compound; space group; theory; lowest Γ-point phonon frequency excluding acoustic modes (imaginary reported as negative) [cm-1]
S5TeZn6; Cm; DFT-r2SCAN; 48.89
scandium telluride (Sc2Te); I4/mmm; DFT-r2SCAN; 88.85